compound & symmetry & system & theory & result & observed \\
\hline
Ir2PtNiSi4 & Amm2 & on the lattice of Co2PtNiSi4 & OFR2 & calculated E$_{gap}$ 0.00 eV & - \\
super-tetragonal BFO & - & - & r²SCAN0 & total magnetic moment per atom 0.00 μB/atom & BiFeO3 (perovskite): saturation moment per atom = 0.01 μB (in a saturating field, 5 K, weak ferromagnetism of canted antiferromagnet, epitaxial film, SQUID magnetometry) \\